Simulation summary

According to PBEsol on rescaled r2SCAN geometries, a freestanding 0.64-nm-thick (0001)-oriented thin film of Ru (space group P63/mmc, no. 194) (3 atomic layers thick, top surface covered by an ordered nitrogen overlayer at 7.9 atoms nm⁻², T = 300 K, current ∥ [11-20]) (remark: not checked against measurements) has a conductance per unit width in the ballistic limit of 11.5 G₀/nm, an area-normalized ballistic conductance of 1.40 ×10¹⁵ S/m², a ballistic conductance per unit area relative to bulk of 0.953, a σ/σ_bulk (same constant τ) of 0.547 and a ballistic conductance relative to the clean film along the same crystal direction of 0.846.

According to PBEsol on rescaled r2SCAN geometries, a free-standing 1.1 nm thick (111) film of Rh (space group Fm-3m) (5 atomic layers, with 8 F atoms/nm² adsorbed in an ordered layer on the top face, 300 K, current along [1-21]) (remark: not checked against measurements) has a ballistic electrical conductance per unit width with a rigid -0.2 eV shift of the Fermi level of 23.9 G₀/nm, a ballistic electrical conductance per unit width with a rigid -0.1 eV shift of the Fermi level of 23.1 G₀/nm, a ballistic electrical conductance per unit width with a rigid +0.1 eV shift of the Fermi level of 21.8 G₀/nm and a ballistic electrical conductance per unit width with a rigid +0.2 eV shift of the Fermi level of 21.9 G₀/nm.

According to PBEsol + non-self-consistent spin-orbit coupling on rescaled r2SCAN geometries, a freestanding 0.43-nm-thick (0001)-oriented thin film of WC (space group P-6m2, no. 187) (3 atomic layers thick, W-terminated top and bottom, current in the [11-20] direction at 300 K) (remark: not checked against measurements) has a conductance per unit width in the ballistic limit of 3.84 G₀/nm, an area-normalized ballistic conductance of 0.701 ×10¹⁵ S/m², a ballistic conductance per unit area relative to bulk of 2.35 and a σ/σ_bulk (same constant τ) of 2.43.

According to r2SCAN, a freestanding 3.08-nm-thick (111)-oriented thin film of Ag (space group Fm-3m, no. 225) ([1-21] transport, 13 ML slab, 300 K) (remark: not checked against measurements) has a conductance per unit width in the ballistic limit of 33.6 G₀/nm, an area-normalized ballistic conductance of 0.844 ×10¹⁵ S/m², a ballistic conductance per unit area relative to bulk of 0.973 and a σ/σ_bulk (same constant τ) of 0.948.

According to RPBE on rescaled r2SCAN geometries, a freestanding 0.56-nm-thick (10-10)-oriented thin film of MoP (space group P-6m2, no. 187) (4 atomic layers thick, inequivalent surfaces, P termination on top, current in the [1-210] direction at 300 K) (remark: not checked against measurements) has a conductance per unit width in the ballistic limit of 3.52 G₀/nm, an area-normalized ballistic conductance of 0.484 ×10¹⁵ S/m², a ballistic conductance per unit area relative to bulk of 0.801 and a σ/σ_bulk (same constant τ) of 0.509.

According to RPBE on rescaled r2SCAN geometries, a free-standing 0.83 nm thick (010) film of NiSi (space group Pnma) (5 atomic layers, 300 K, current along [100]) (remark: not checked against measurements) has a conductance per unit width in the ballistic limit of 5.38 G₀/nm, an area-normalized ballistic conductance of 0.492 ×10¹⁵ S/m², a ballistic conductance per unit area relative to bulk of 0.772 and a σ/σ_bulk (same constant τ) of 0.463.

At the r2SCAN level, a freestanding 2.26-nm-thick (110)-oriented thin film of Al2Cu (space group I4/mcm, no. 140) (21 atomic planes, both surfaces truncated at the Al plane 1.35 Å above the next Al plane, current in the [001] direction at 300 K) (remark: not checked against measurements) shows a ballistic electrical conductance per unit width with a rigid -0.2 eV shift of the Fermi level of 23.3 G₀/nm, a ballistic electrical conductance per unit width with a rigid -0.1 eV shift of the Fermi level of 23.9 G₀/nm, a ballistic electrical conductance per unit width with a rigid +0.1 eV shift of the Fermi level of 23.8 G₀/nm and a ballistic electrical conductance per unit width with a rigid +0.2 eV shift of the Fermi level of 24.4 G₀/nm.

According to RPBE on rescaled r2SCAN geometries, a free-standing 0.46 nm thick (111) film of Mo3Si (space group Pm-3n) (7 atomic layers, both faces Si-terminated, 300 K, current along [1-21]) (remark: not checked against measurements) has a conductance per unit width in the ballistic limit of 1.87 G₀/nm, an area-normalized ballistic conductance of 0.313 ×10¹⁵ S/m², a ballistic conductance per unit area relative to bulk of 0.403 and a σ/σ_bulk (same constant τ) of 0.101.

At the r2SCAN level, a freestanding 0.46-nm-thick (110)-oriented thin film of TiSi2 (space group Cmcm, no. 63) (8 atomic planes, both surfaces truncated at the Si plane 0.40 Å above the next Si plane, current in the [1-10] direction at 300 K) (remark: not checked against measurements) shows a conductance per unit width in the ballistic limit of 3.75 G₀/nm, an area-normalized ballistic conductance of 0.638 ×10¹⁵ S/m², a ballistic conductance per unit area relative to bulk of 2.68 and a σ/σ_bulk (same constant τ) of 2.73.

At the PBEsol + non-self-consistent spin-orbit coupling on rescaled r2SCAN geometries level, a freestanding 0.69-nm-thick (100)-oriented thin film of NbAs (space group I41md, no. 109) ([010] transport, 4 ML slab, 300 K) (remark: not checked against measurements; a slightly lower magnetic state may exist) shows a ballistic electrical conductance per unit width with a rigid -0.2 eV shift of the Fermi level of 3.70 G₀/nm, a ballistic electrical conductance per unit width with a rigid -0.1 eV shift of the Fermi level of 4.42 G₀/nm, a ballistic electrical conductance per unit width with a rigid +0.1 eV shift of the Fermi level of 3.07 G₀/nm and a ballistic electrical conductance per unit width with a rigid +0.2 eV shift of the Fermi level of 3.11 G₀/nm.

At the PBEsol on rescaled r2SCAN geometries level, a free-standing 1.75 nm thick (100) film of W (space group Im-3m) (11 atomic layers, 300 K, current along [011]) (remark: not checked against measurements) shows a ballistic electrical conductance per unit width with a rigid -0.2 eV shift of the Fermi level of 17.8 G₀/nm, a ballistic electrical conductance per unit width with a rigid -0.1 eV shift of the Fermi level of 16.4 G₀/nm, a ballistic electrical conductance per unit width with a rigid +0.1 eV shift of the Fermi level of 16.0 G₀/nm and a ballistic electrical conductance per unit width with a rigid +0.2 eV shift of the Fermi level of 16.6 G₀/nm.

At the r2SCAN level, a free-standing 1.73 nm thick (100) film of Ir (space group Fm-3m) (9 atomic layers, 300 K, current along [011]) (remark: not checked against measurements) shows a ballistic electrical conductance per unit width with a rigid -0.2 eV shift of the Fermi level of 36.0 G₀/nm, a ballistic electrical conductance per unit width with a rigid -0.1 eV shift of the Fermi level of 34.4 G₀/nm, a ballistic electrical conductance per unit width with a rigid +0.1 eV shift of the Fermi level of 38.2 G₀/nm and a ballistic electrical conductance per unit width with a rigid +0.2 eV shift of the Fermi level of 38.6 G₀/nm.